| crystal | space group | system | functional | remark | result |
|---|---|---|---|---|---|
| Ca$_{4}$IrO$_{6}$ | R-3c | Zr incorporated on the Ca sublattice (6-fold site), 1 in 16 | SevenNet-l3i5 (machine-learned potential) | - | substitution energy E$_{sub}$ -1.8 eV |
| Ti$_{3}$Pt$_{2}$PdZnIn$_{2}$ | Amm2 | neutral Zn-on-Ti antisite defect (site 2 of 2), 27-atom cell | GGA-PBEsol | - | DOS near E$_{F}$ (about ±0.4 eV) 0.685 states/eV per atom |
| Rb2ZrCl4Br2 | C2/m | (010) surface, 10.9 Å film | HSEsol | doubtful: it includes the strain energy of another functional's geometry | surface energy σ 0.1 J/m2 |
| SrAg$_{2}$Al$_{5}$ | Immm | Cd incorporated on the Ag sublattice, 1 in 8 | r²SCAN | - | DOS near E$_{F}$ (about ±0.4 eV) 0.280 states/eV per atom |
| Nb$_{2}$AlC MAX phase | - | - | PBEsol+DMFT | - | maximum PM-phase persistent d-shell moment 0.064 μ_B; largest unscreened (instantaneous) d-shell local moment 1.695 μ_B |
| Mg2YPd3 | P4/mmm | neutral Y vacancy, 24-atom cell, from the pure elements | HSE | doubtful: it includes the strain energy of another functional's geometry | E$_{form}$ 2.7 eV |
| TiMoSe$_{4}$ | Cm | 2D sheet, 2 layers | r2SCAN+D3(BJ)-ATM | - | DOS near E$_{F}$ (about ±0.2 eV) 0.526 states/eV per atom |
| C54 RuAl$_{2}$ | - | Lu incorporated on the Ru sublattice, 1 in 8 | PBEsol+DMFT | - | maximum PM-phase persistent d-shell moment 0.068 μ_B; largest unscreened (instantaneous) d-shell local moment 1.431 μ_B |